Calculated properties

optB88-vdW//rev-vdW-DF2 gives AlH3Cl adsorbed on Al-terminated θ-CuAl2(001) (remark: the same calculation in rev-vdW-DF2 missed its lab check) a formation energy, ΔE_form, using solid Al, HCl gas and H2 gas as references of -2.51 eV.
DD-r2SCAN predicts that O-site Br in low quartz (silicon dioxide) (M_tot = 0 μ_B at q = +1, M_tot = 1 μ_B at q = 0) (remark: one vibration describes it poorly; from an extrapolated curve; such values missed their lab check) has an electron–phonon coupling strength (Huang–Rhys factor) in charge state 0, from the geometry of charge state +1 of 84.
ωB97M-V//ωB97X-D3(BJ) predicts that the gas-phase dissociation SnMe(vinyl)⁻ → SnMe⁻ + C2H3 (remark: not checked against measurements) has a D(0 K) of 2.82 eV.
PBEsol + Boltzmann transport with a constant mean free path gives LaPd2Ge2 (I4/mmm, #139) (r2SCAN lattice parameters and atomic positions) (remark: the same calculation in r2SCAN missed its lab check) a Hall carrier density at 295 K from the absolute value of the average Hall coefficient of 9.89 ×10²² cm⁻³ and a μ_Hall/ℓ (T = 295 K, MFP ℓ in nm) of 0.516 cm²/(V s).
RPBE//rev-vdW-DF2 gives Ru(Me-amd)2(CO)2 adsorbed on Ru(0001) precovered with 5.0 O per nm² (1.59 nm² cell, Me-amd: N,N'-dimethylacetamidinate) (remark: the same calculation in rev-vdW-DF2 missed its lab check on clean surfaces) an adsorption energy E_ads (negative = bound) of 0.60 eV and a change in adsorption energy relative to the clean surface (positive = weaker binding) of 0.77 eV.
r2SCAN predicts that a Ga atom (bonded to 4 O at 1.84 to 1.87 Å) in amorphous Ga2O3 (defect-free, quenched sample 1) (remark: such values missed their lab check; a learned potential made the glass; the sign means little, as η is near 1) has a nuclear quadrupole coupling constant C_Q of ⁷¹Ga of 13.0 MHz and an EFG tensor asymmetry of 0.93.
HSE06 on r2SCAN geometries gives an O atom (bonded to 1 In, 1 Ga and 1 Zn; 2.81 Å from the defect) at interstitial H (charge -1; as H on metal; nearest metals Ga at 1.6 Å, In at 2.2 Å, Zn at 2.5 Å, In at 3.4 Å and Ga at 3.5 Å) in amorphous 1:1:4 indium-gallium-zinc oxide (remark: such values missed their lab check; a learned potential made the glass; usually not the lowest form at this charge; includes a lasting rearrangement of the glass) a ¹⁷O quadrupolar coupling constant C_Q of 4.31 MHz.
transition-state theory on PBE0-D3(BJ) with Lindemann falloff gives the gas-phase reaction Al(C2H5)2(hfac) → AlH(C2H5)(hfac) + C2H4 (hfac: hexafluoroacetylacetonate) (remark: the same calculation in ωB97M-V missed its lab check on main-group rates) a log10 of the rate coefficient in s⁻¹ at 300 °C with N2 as bath gas at 100 Pa of -6.1.
optB88-vdW//r2SCAN+rVV10 gives the reaction H2 → H* + H* (on the surface's metal atoms) on bare cubic TaN(100), distorted (lateral cell area: 1.54 nm²) (remark: not checked against measurements; a structure isn't fully relaxed; its electronic state is in doubt; the ideal slab's distortion is peculiar to this cell) an E(adsorbed products) − E(separated reactants) of -0.94 eV.
PBEsol on r2SCAN geometries gives an excess Mg atom dissolved in methylated organosilicate (SiCOH), one –CH3 per Si (+2 charge state, average over supercells) (remark: not checked against measurements; the glass is a bond-switching model) a diffusion barrier for 10 Å of travel starting at the global-minimum site of 2.02 eV.
CCSD(T)//ωB97X-D3(BJ) predicts that the gas-phase dissociative electron attachment e⁻ + Si(O)HBr → Si(O)H⁻ + Br (remark: not checked against measurements) has a thermochemical threshold at 0 K of 1.70 eV.
a mean-field microkinetic model on RPBE//rev-vdW-DF2 (worse than guessing on published processes) gives CoSi2 growth by thermal ALD from cobalt N,N'-dimethylacetamidinate, Co(Me-amd)2, and then SiH3Cl on silicon-terminated CoSi2(111) (doses: 10 Pa for 2 s then 100 Pa for 10 s, with 5 s purges, Me-amd: N,N'-dimethylacetamidinate) (remark: this model missed its lab check; growth from the precursor alone may be false; the precursor already loosens a ligand as it lands; the model has no sink for the precursor's carbon, so any that stays limits growth; some by-products' volatility is assumed; saturation is unsure, as dense layers rebuild the surface; no growth of CoSi2, with solid C favoured; that may be false, as this functional puts deposition too far uphill) a net GPC (Co, 100 °C) of 0.00 atoms/nm², a net GPC (Si, 100 °C) of 0.00 atoms/nm², a net GPC (Co, 200 °C) of 0.00 atoms/nm² and a net GPC (Si, 200 °C) of 0.00 atoms/nm².
ωB97M-V with measured sublimation enthalpies and rev-vdW-DF2's formation energy of the solid gives the reaction 2 Ru(acac)2(CO)2(g) + 9 SiH2Cl2(g) → Ru2Si3(s) + 6 SiCl2(g) + 6 C2H2(g) + 12 CO(g) + 14 H2(g) + 6 HCl(g) (acac: acetylacetonate) (remark: this method missed its lab check) an enthalpy change of the reaction at 298 K of 33.64 eV.
RPBE//r2SCAN+rVV10 gives the reaction TiI4 → TiI3* + I* on clean (100)-oriented TiN surface (lateral cell area: 1.16 nm²) (remark: not checked against measurements) an E(adsorbed products) − E(separated reactants) of -1.26 eV.
HSE06 (partly with r2SCAN force constants) + T-matrix and Boltzmann transport predicts that a substitutional Zn impurity in c-elemental silicon (neutral charge state, spin magnetic moment 2 μB) (remark: the same calculation in r2SCAN missed its lab check; leaves out scattering by the defect's spin or reorientation; rough, as it's largely extrapolated to long waves; rough, as its electronic state depends on the k-points) has a lattice thermal conductivity at 300 K for a defect concentration of 1 × 10²¹ cm⁻³ of 26.2 W/(m K).
RPBE//PBE0-D3(BJ) predicts that the gas-phase reaction Ir(EtCp)(chd) → Ir(cyclo[C(CH2)CHCHCHCH])(chd) + CH3 (chd: 1,3-cyclohexadiene) (remark: not checked against measurements) has a reaction enthalpy at 298 K of 278.2 kJ/mol.
r2SCAN on HSE06 geometries gives the H–O complex (H_i–O_C) in 4H-carborundum (P6_3mc, #186) (4H polytype, charge 0, spin 1/2, on the quasi-cubic site of C, about C1 symmetry, nucleus: Si with 1 H at 1.74 Å and 3 C at 1.86 to 1.89 Å, with the most spin) (remark: this charge is never the stable one; the isotropic part lacks core polarization) an isotropic ²⁹Si hyperfine parameter A_iso of -461 MHz and a b(²⁹Si) (A∥ = a + 2b) of -48.0 MHz.
PBEsol on rescaled r2SCAN geometries predicts that a free-standing (0001) nanofilm (thickness 1.75 nm) of molybdenum monophosphide (P-6m2, #187) (11 atomic planes, Mo termination on each side, ordered F adsorption on the top surface at 5.5 atoms nm⁻², [11-20] transport at 300 K) (remark: not checked against measurements) has a Sharvin conductance per unit width with EF shifted by -0.2 eV of 13.7 G₀/nm, a Sharvin conductance per unit width with EF shifted by -0.1 eV of 12.0 G₀/nm, a Sharvin conductance per unit width with EF shifted by +0.1 eV of 12.8 G₀/nm and a Sharvin conductance per unit width with EF shifted by +0.2 eV of 12.6 G₀/nm.
HSE06 on r2SCAN+rVV10 geometries gives the 180° domain wall on (10-10) in wurtzite Al0.741Mg0.130Hf0.130N (the zigzag inversion boundary IDB*, one random arrangement of 216 sites) (remark: not checked against measurements) a γDW of 165 mJ/m² and an average domain wall migration barrier per unit area for a one-step advance of a flat wall of 340 mJ/m².
optB88-vdW//rev-vdW-DF2 predicts that Co(CH3NC(CH3)NCH2)(Me-amd) adsorbed on Al/Co-terminated CoAl(110) (Me-amd: N,N'-dimethylacetamidinate) (remark: the same calculation in rev-vdW-DF2 missed its lab check) has an E_f (vs. Co(s), CH4(g), NH3(g), H2(g)) of 7.23 eV.
r2SCAN ΔSCF on r2SCAN+rVV10 geometries predicts that a C atom (bonded to H, O and 2 C) of intact adsorbed iPrOH on bare W(110) (coverage 0.88 per nm²) (remark: not checked against measurements) has a core-level C 1s binding-energy shift (relative to C bonded to H, O and 2 C in gaseous iPrOH, after adding the adsorbate-free surface's work function) of -0.51 eV, an initial-state part of the C 1s shift (relative to C bonded to H, O and 2 C in gaseous iPrOH, after adding the adsorbate-free surface's work function) of 1.82 eV and a final-state (screening) part of the C 1s shift (relative to C bonded to H, O and 2 C in gaseous iPrOH, after adding the adsorbate-free surface's work function) of -2.33 eV.
harmonic transition-state theory on optB88-vdW//rev-vdW-DF2 predicts that the reaction Al(Me-amd)(CH3)2* → Al(CH3)2* + Me-amd* on Ni(111) (Me-amd: N,N'-dimethylacetamidinate) (remark: the same calculation in rev-vdW-DF2 missed its lab check on barriers) has a log10 kf(200 °C) in s⁻¹ of 9.1, a log10 kf(300 °C) in s⁻¹ of 9.8, a log10 kf(400 °C) in s⁻¹ of 10.3, a log10 of the reverse rate constant in s⁻¹ at 300 °C, per site at unit coverages of 11.2 and a log10 of the reaction probability per incident gas molecule at 300 °C of 0.0.
transition-state theory on optB88-vdW//r2SCAN+rVV10 predicts that the reaction Mo(CO)6 → Mo(CO)5* + CO* at a full inhibitor layer of butanoic acid (bound by nPrCOOH → C4H7O* + O* + ½ H2; 3.9 per nm²), less one molecule per cell, on bare (110) face of molybdenum (1.54 nm² supercell, gas pressure 10 Pa) (remark: not checked against measurements; a higher saddle may lie on the way; from a constrained structure, not a true saddle; with estimated vibrations) has an Arrhenius activation energy of the reaction from the adsorbed state at 250 °C of 0.25 eV, a log10 of the rate constant from the adsorbed state in s⁻¹ at 250 °C of 10.6, a common logarithm of the rate coefficient for the reverse process (per second) at 250 °C of 6.4 and a log10 of the one-way (forward) rate per site in s⁻¹ at 250 °C, with no reverse reaction of 2.2.
LAK on r2SCAN geometries predicts that Ge-doped 3C-SiC (F-43m) with 3.7% of the C sites substituted (1.8×10²¹ cm⁻³) (non-SOC calculation, ordered array of neutral impurities, host at its undoped r2SCAN lattice constants) (remark: not checked against measurements) has an electron–dopant scattering potential (rms matrix element × cell volume) for states 0.96 Å⁻¹ apart and 0.89 eV from the band edge of 64 eV Å³.